DFT results

We ran PBEsol+DMFT on S substituting for Se (next to 4 Cr) in MgCr5Se8 in I-4m2 (1 in 16) and found that its largest long-lived d-shell local moment in the paramagnetic state is 4.140 μ_B and its instantaneous d-shell moment (maximum over sites) is 4.251 μ_B. When the AlAg6(0001) surface in R-3 (9.3 Å film) is calculated with HSE06, the work function Φ is 4.49 eV. When the WBa3O6(010) surface in C2/m (12.1 Å film) is calculated with HSE06, the calculated lowest direct band-gap energy E_dir is 3.970 eV. We ran PET-OMat-S (machine-learned potential) on Cu substituting for Mg in Mg2Pt3Si in R-3m (1 in 8) and found that its energy of substitution is 1.52 eV. We ran MS1 on the CuSr2Ba(11-20) surface in R-3m (4.3 Å film) (remark: doubtful: it includes the strain energy of another functional's geometry) and found that its surface formation energy is 0.45 J/m². When a Fe dopant on a Cu site in wurtz-stannite HgCu2SiSe4 (1 in 8) is calculated with CAM-B3LYP (remark: doubtful), the calculated widest band gap in the vicinity of the Fermi level is 2.998 eV. When CdHg4S5 in Cm is calculated with HSE06, the lattice parameter a is 13.87 Å, the lattice constant b is 4.186 Å, the lattice constant c is 10.24 Å, the theoretical density is 6.900 g cm⁻³, the average nearest-neighbor distance is 2.558 Å and the lattice parameter β (conventional cell) is 119.5 degrees. When the (100) surface of TaCo2B4 in Immm (7.6 Å film) is calculated with r²SCAN, the work function Φ is 5.20 eV. When a Mg dopant on a Si site in β1-Ni3Si (1 in 8) is calculated with r²SCAN, the energy of substitution is 1.70 eV. When an In dopant on a Mo site (site 1 of 2) in SnVMo2S8 in P3m1 (1 in 6) is calculated with rVV10, the energy of substitution is 3.78 eV. We ran LDA on a S dopant on a F site in Y2SrF8 in P4/mmm (1 in 24) (remark: doubtful: it includes the strain energy of another functional's geometry) and found that its energy of substitution is 6.13 eV. When a neutral Hf-on-Mg antisite defect in Hf2MgO5 in Cmc2_1 (32-atom cell, from the pure elements) is calculated with SevenNet-0 (machine-learned potential), the formation energy is 1.71 eV. When a Pd dopant on a Cu site in CuCo2Hf3 in P4/mmm (1 in 4) is calculated with PBEsol, the near-Fermi-level density of states (DOS, window half-width ≈ 0.4 eV) is 0.909 states/eV per atom, the degree of spin polarisation around EF is -2.50 %, the total spin magnetic moment of the cell is 2.552 μ_B and the maximum local spin moment is 0.443 μ_B. When TiNiLa2O6 in P2_1/c is calculated with HSE06, the formation energy from the elements is -3.14 eV per atom. When a Mn dopant on a vanadium site (site 2 of 3) in CrV5 in Cmmm (20% Mn) is calculated with r²SCAN, the near-Fermi-level density of states (DOS, window half-width ≈ 0.4 eV) is 0.930 states/eV per atom. When the CsBF4(010) surface in Pnma (8.7 Å film) is calculated with PET-MAD-S 1.6+D3(BJ) (machine-learned potential), the surface formation energy is 0.25 J/m².